Calculated properties

At the PBEsol level, zinc-blende InP (F4̄3m) shows a polycrystalline longitudinal elastic wave velocity v_l of 4.772 km/s, a polycrystalline transverse sound velocity of 2.588 km/s and a Debye temperature derived from elastic moduli of 292.5 K. Measurements on it find a longitudinal speed of sound of 5.16 km/s, a transverse speed of sound of 3.08 km/s and a Debye temperature of 321 K (zincblende, 0 K).